DFT results

* cubic CuIr7 (space group Fm-3m, cubic), -3% biaxial strain in the (001) plane, other dimensions held: HSE06 strain energy 70.58 meV atom⁻¹, direction-averaged in-plane stress σip (positive for tension) -29.36 GPa
* rhombohedral GeBi6Te10 (space group R-3m, rhombohedral), -1.2% biaxial strain in the (0001) plane: r2SCAN+D3(BJ) strain energy 2.224 meV atom⁻¹, direction-averaged in-plane stress σip (positive for tension) -0.862 GPa
* tetragonal Sr3TiFe2O9 (space group P4/mmm, tetragonal), +1.6% uniaxial strain along [110]: PET-OMat-S (machine-learned potential) strain energy 2.160 meV atom⁻¹, tension-positive uniaxial stress 3.533 GPa
* trigonal CsScMnI6 (space group P312, trigonal), -3% biaxial strain in the (0001) plane: CHGNet 0.3.0 (machine-learned potential) strain energy 3.449 meV atom⁻¹, direction-averaged in-plane stress σip (positive for tension) -0.370 GPa
* tetragonal CoIn3 (space group P42/mnm, tetragonal), +2.25% uniaxial strain along [110], other dimensions held: PBEsol strain energy 4.767 meV atom⁻¹, tension-positive uniaxial stress 3.334 GPa
* orthorhombic ordered Hg0.75Zn0.25Se (space group Amm2, orthorhombic), +1.5% biaxial strain in the (100) plane, other dimensions held: SOGGA strain energy 4.408 meV atom⁻¹, direction-averaged in-plane stress σip (positive for tension) 1.769 GPa
* monoclinic ordered NaBa0.5Sr0.5BO3 (space group Cm, monoclinic), +2% biaxial strain in the (100) plane: r2SCAN strain energy 4.133 meV atom⁻¹, direction-averaged in-plane stress σip (positive for tension) 2.681 GPa
* monoclinic Ag2Te2S (space group C2/m, monoclinic), -1.5% uniaxial strain along [010]: PET-OMat-S (machine-learned potential) strain energy 0.559 meV atom⁻¹, tension-positive uniaxial stress -0.444 GPa
* La5AgS8 (space group I-4), +0.8% biaxial strain in the (100) plane: MACE-MPA-0 (machine-learned potential) strain energy 0.998 meV atom⁻¹, direction-averaged in-plane stress σip (positive for tension) 0.806 GPa
* HfFeAl5 (space group P4/mmm), -3.6% biaxial strain in the (110) plane, other dimensions held: MACE-MPA-0 (machine-learned potential) strain energy 50.71 meV atom⁻¹, direction-averaged in-plane stress σip (positive for tension) -15.56 GPa
* InAlSb2 (space group R3m), +2% biaxial strain in the (0001) plane: PBEsol strain energy 7.649 meV atom⁻¹, direction-averaged in-plane stress σip (positive for tension) 1.872 GPa
* monoclinic ordered Mg0.25Hg0.75Se (space group Pc, monoclinic), +2% uniaxial strain along [001]: BEEF-vdW strain energy 1.299 meV atom⁻¹, tension-positive uniaxial stress 0.699 GPa
* hexagonal InGaO3 (space group P63/mmc), +0.75% shear strain between [1-100] and [0001]: SOGGA strain energy 0.189 meV atom⁻¹, τ_shear 0.695 GPa
* tetragonal ordered Hg0.6Zn0.4S (space group I-4m2, tetragonal), -0.5% uniaxial strain along [001]: PBEsol strain energy 0.066 meV atom⁻¹, tension-positive uniaxial stress -0.177 GPa
* VFeIrNi (space group Pmmm), +1% biaxial strain in the (001) plane: MACE-MPA-0 (machine-learned potential) strain energy 2.586 meV atom⁻¹, direction-averaged in-plane stress σip (positive for tension) 3.277 GPa
* hexagonal xenon (space group P63/mmc, hexagonal), -1.2% biaxial strain in the (0001) plane: rVV10 strain energy 0.891 meV atom⁻¹, direction-averaged in-plane stress σip (positive for tension) -0.189 GPa
* trigonal Sc2CI2 (space group P-3m1, trigonal), -1.5% biaxial strain in the (0001) plane, other dimensions held: r2SCAN+D3(BJ) strain energy 6.602 meV atom⁻¹, direction-averaged in-plane stress σip (positive for tension) -3.042 GPa
* SrPb2SnTe3S (space group Pm), +2% uniaxial strain along [100], other dimensions held: PBEsol strain energy 2.454 meV atom⁻¹, tension-positive uniaxial stress 1.226 GPa
* CaV2O6 (space group C2/m), -0.5% uniaxial strain along [010]: PBEsol strain energy 0.118 meV atom⁻¹, tension-positive uniaxial stress -0.713 GPa
* trigonal Sn3Ge2Si7 (space group P3m1, trigonal), -1% biaxial strain in the (11-20) plane: PBEsol strain energy 2.292 meV atom⁻¹, direction-averaged in-plane stress σip (positive for tension) -1.437 GPa
* monoclinic Ge2ZrF8 (space group C2/m, monoclinic), +0.5% uniaxial strain along [010]: r2SCAN+rVV10 strain energy -0.054 meV atom⁻¹, tension-positive uniaxial stress 0.565 GPa
* C10H6Ga2F4N4 (space group C2/m), +3% uniaxial strain along [001], other dimensions held: rVV10 strain energy 0.719 meV atom⁻¹, tension-positive uniaxial stress 0.634 GPa
* tetrataenite (FeNi), +2.4% uniaxial strain along [001], other dimensions held: PET-OMat-S (machine-learned potential) strain energy 5.511 meV atom⁻¹, tension-positive uniaxial stress 6.463 GPa
* tetragonal Cs2FeBrF6 (space group I4/mmm, tetragonal), +2.4% uniaxial strain along [110]: MACE-MPA-0 (machine-learned potential) strain energy 1.113 meV atom⁻¹, tension-positive uniaxial stress 0.692 GPa